Calculated properties

Compound	Symmetry	System	Method	Remark	Result	measured
Cd3ZnSTe3 (11-20)	R3m	film thickness 4.4 Å	DFT-HSE06	-	ionization energy 6.0 eV	-
SrMgAu2Ge2 (11-20)	P-3m1	film thickness 11.1 Å	r2SCAN+SOC	-	surface energy 0.9 J/m2	-
Y2CI2	P-3m1	neutral C vacancy, 45-atom cell, from the pure elements	PET-OMat-S+D3(BJ) (machine-learned potential)	-	formation energy 1.2 eV	-
TiHf2TaSe8	P2/m	-	optB88-vdW	-	density of states within about 0.4 eV of the Fermi level 0.376 states/eV per atom	-
MgAg2SiSSe3	Cm	(010) surface, 16.2 Å film	SCAN+rVV10	-	ionization energy 5.9 eV	-
SrCo2C2	I4/mmm	Ni-for-Co substitution (Ni(Co)), on 1 of 10 sublattice sites	mBEEF	doubtful: it includes the strain energy of another functional's geometry	substitution energy 0.5 eV	-
Ge6STe5	P1	-	WC	-	calculated widest gap near the Fermi level 0.302 eV; calculated gap between filled and empty levels 0.302 eV	-
ZrMoN (110)	P4/nmm	film thickness 9.0 Å	PET-OMAD-S (machine-learned potential)	-	surface energy 2.1 J/m2	-
Sc6GeS5	C2/m	B substituting for S (site 3 of 3), 1 in 20	DFT (LDA)	-	density of states within about 0.4 eV of the Fermi level 0.410 states/eV per atom	-
orthorhombic BiMnO3 (001)	-	film thickness 5.4 Å	PET-OMat-S (machine-learned potential)	-	surface energy 0.5 J/m2	-
Co2FeNi6	P-1	-	DFT-HSE06	-	calculated band gap 0.0 eV	-
Zr10Ga6C	P-31m	neutral Zr-site vacancy (V(Zr)) (site 1 of 3), 34-atom host supercell	HISS	-	density of states within about 0.4 eV of the Fermi level 0.545 states/eV per atom	-
In6AlGa3P10	C2	-	DFT-r2SCAN	-	volume 24 Å³/atom	-
CuGe2As3	Cm	Se substituting for As (next to 2 Cu and 2 Ge), 1 in 15	DFT-r2SCAN	-	substitution energy 0.1 eV	-
YGe2NbO6 (010)	Amm2	film thickness 6.2 Å	DFT-HSE06	-	calculated band gap 4.0 eV	-
CsTl4I5 (010)	Immm	film thickness 10.6 Å	DFT-r2SCAN	-	mean distance to the nearest neighbour 3.511 Å; distance between the film's outermost nuclei 7.570 Å; shortest distance between two atoms 3.408 Å	-
CsYSnCl6	P312	-	DFT-PBEsol	-	bulk modulus 13 GPa	-
K3CrH6 (110)	Fm-3m	film thickness 5.9 Å	DFT-PBEsol	-	electron affinity 1.4 eV	-
PbSiO3	Pm-3m	-	vdW-DF3-opt2	-	shear modulus (Hill average) 126.3 GPa; Young's modulus (Hill average) 315.9 GPa; elastic constant C11 292.0 GPa; elastic constant C12 171.2 GPa; elastic constant C44 205.8 GPa; Poisson's ratio (Hill average) 0.251	PbSiO3 (amorphous): Young's modulus = 44.08 GPa
RbNaIrF6	P312	neutral H interstitial (H(i)), 27-site supercell, all Δμ = 0 relative to the elemental phases	DFT-PBEsol	-	formation energy -0.3 eV	-
LaYIn6	P4/mmm	K-for-La substitution (K(La)), on 1 of 4 sublattice sites	r2SCAN+SOC	-	substitution energy 2.4 eV	-
GaAl2B2N5 (010)	Imm2	film thickness 14.3 Å	DFT (LDA)	-	electron affinity 2.4 eV	-
ZnSe	R3m	-	DFT (LDA)	-	calculated band gap 1.0 eV	ZnSe (cubic, F-43m): band gap = 2.67 eV (300 K)
CrTaC2 (110)	P4/mmm	film thickness 6.5 Å	HISS	doubtful: it includes the strain energy of another functional's geometry	surface energy 2.3 J/m2	-